Formula	Space group	Theory	Result
FeMn3Se6	R3	r²SCAN	volume 20.6 A^3/atom
K6FeF12	R-3	r2SCAN+U	formation enthalpy -2.48 eV atom⁻¹